InAlMgO4 [R3m]
functional: DFT (PBEsol)
density: 4.872 g/cm³
mean distance to the nearest neighbour: 1.944 Å
lattice constant a: 3.285 Å
lattice constant c: 25.17 Å
mean distance from the Mg site to its 4 nearest neighbours: 1.968 Å

NiCuCo [P3m1]
functional: DFT (PBEsol)
density: 9.390 g/cm³
mean distance to the nearest neighbour: 2.434 Å
lattice constant a: 2.462 Å
lattice constant c: 6.102 Å
mean distance from the Cu site to its 12 nearest neighbours: 2.488 Å

CoCdO2 [Pmc21]
functional: DFT (PBEsol)
density: 6.227 g/cm³
mean distance to the nearest neighbour: 1.996 Å
lattice constant a: 3.362 Å
lattice constant b: 5.820 Å
lattice constant c: 5.542 Å
mean distance from the Co site to its 4 nearest neighbours: 1.932 Å

Al5Hf3 [Pmmm]
functional: DFT (PBEsol)
density: 7.903 g/cm³
mean distance to the nearest neighbour: 2.844 Å
lattice constant a: 4.021 Å
lattice constant b: 4.152 Å
lattice constant c: 8.438 Å
mean distance from the Hf site to its 12 nearest neighbours: 2.932 Å